First-principles data

the cerium cobalt ruthenium silicide Ce<sub>2</sub>CoRuSi<sub>2</sub> (space group P-4m2) was studied in DFT (r2SCAN), where its formation energy from the elements equals -0.74 eV atom⁻¹.
Within mBEEF, Ta3TiMo2Pt2 (space group I4mm) is found to have a formation energy from the elements of -0.50 eV atom⁻¹.
Within hybrid DFT (HSE06), Ni2Se3 (space group Cmcm) (remark: doubtful: it includes the strain energy of another functional's geometry) is found to have a formation energy from the elements of -0.40 eV atom⁻¹.
the tantalum tungsten vanadium selenide Ta<sub>2</sub>WVSe<sub>8</sub> (space group P3m1) was studied in hybrid DFT (HSE06) (remark: doubtful: it includes the strain energy of another functional's geometry), where its formation energy from the elements equals -0.83 eV atom⁻¹.
Within PET-MAD-S 1.6 (machine-learned potential), Zr3ZnIn2 (space group P4/mmm) is found to have a formation energy from the elements of -0.38 eV atom⁻¹.
Within DFT (PBEsol), TiTaMo4 (space group Cmmm) is found to have a formation energy from the elements of -0.18 eV atom⁻¹.
Within DFT (r2SCAN), intermetallic Ir<sub>3</sub>Rh<sub>3</sub>Al<sub>2</sub> (space group Pmmm) is found to have a formation energy from the elements of -0.42 eV atom⁻¹.
fergusonite CeNbO<sub>4</sub> was studied in DFT (r2SCAN) (remark: doubtful: it includes the strain energy of another functional's geometry), where its formation energy from the elements equals -3.40 eV atom⁻¹.